First-principles data

| Crystal | Case | Functional | Remark | Result |
|---|---|---|---|---|
| α-alumina | lanthanum on the aluminum site adjacent to an interstitial copper atom (La_Al–Cu_i), charge +1, atom: Al with 6 O at 1.81 to 2.11 Å and 1 Cu at 2.17 Å, 2.2 Å from the defect | r2SCAN ΔSCF | such values missed their lab check, which had only other elements | Al 2p XPS chemical shift relative to the defect-free host 0.17 eV; Al 2p initial-state CLS vs. defect-free bulk 0.42 eV; ΔE_B(Al 2p) due to final-state effects (vs. the pristine host) -0.25 eV |
| SiO2 on the polar planes of Al0.25Ga0.75N | Al atom (bonded to 1 F at 1.67 Å and 3 N at 1.86 to 1.89 Å; bonded to the added F; 0.9 Å into the Al0.25Ga0.75N from the interface at the metal face (0001) of Al0.25Ga0.75N) at a Ga dangling bond (backed by three N) with added F (charge 0; at the interface at the metal face (0001) of Al0.25Ga0.75N) in a stack | HSE06 ΔSCF | atoms' shifts narrowly missed their lab check; one small model of the interface; the passivant doesn't stay bonded at the defect; the defect has rebonded away from its first site; the frozen core made Al's shifts 12% off in test molecules | defect-induced shift in the Al 2p binding energy of the same atom -1.08 eV |
| bixbyite yttrium oxide | aluminum on the yttrium site adjacent to an oxygen vacancy (Al_Y–V_O), charge 0, on the Y site with 6 O at 2.25 to 2.33 Å, atom: Al with 3 O at 1.84 to 1.89 Å, part of the defect | HSE06 ΔSCF on r2SCAN geometries | such values missed their lab check, which had only other elements | Al 2p core-level shift with respect to Al_Y in the 0 charge state -1.02 eV |
| aluminum nitride | yttrium on the aluminum site adjacent to an interstitial hydrogen atom (Y_Al–H_i), charge -1, atom: Al with 1 H at 1.76 Å and 4 N at 1.88 to 1.96 Å, 1.8 Å from the defect | r2SCAN ΔSCF | such values missed their lab check, which had only other elements | Al 2p XPS chemical shift relative to the defect-free host -0.81 eV; Al 2p initial-state CLS vs. defect-free bulk -0.72 eV; ΔE_B(Al 2p) due to final-state effects (vs. the pristine host) -0.09 eV |
| Al0.25Ga0.75N/GaN(0001) with the Al0.25Ga0.75N coherently strained to the substrate | Al atom (bonded to 3 N at 1.81 to 1.82 Å; 2.4 Å from the defect's centre; 0.8 Å into the Al0.25Ga0.75N from the interface at the N face (000-1) of GaN) at an N vacancy (charge +3; 1.6 Å into the Al0.25Ga0.75N from the interface at the N face (000-1) of GaN) in a stack | PBEsol ΔSCF on HSE06 geometries | atoms' shifts narrowly missed their lab check; one small model of the interface; the alloy is an ordered stand-in; a final state kept from drawing electrons into an empty level; the frozen core made Al's shifts 12% off in test molecules | defect-induced shift in the Al 2p binding energy of the same atom 1.60 eV; ΔE_B^initial(Al 2p) vs. the same atom without the defect 1.70 eV; final-state relaxation contribution to the Al 2p BE shift vs. the same atom with no defect -0.10 eV |
| diamond (carbon) | aluminum substitutional adjacent to a sulfur substitutional (Al_C–S_C), charge +1, atom: Al with 6 C at 1.73 to 2.16 Å and 1 S at 2.06 Å, part of the defect | r2SCAN ΔSCF | such values missed their lab check, which had only other elements; one k-point can split like atoms by about 0.3 eV | Al 2p core-level shift with respect to Al_C in the -1 charge state 3.32 eV; initial-state term of ΔE_B(Al 2p) (reference: Al on the C site, defect charge -1) 3.30 eV; core-hole screening contribution to the Al 2p binding-energy shift with respect to substitutional Al_C with charge -1 0.02 eV |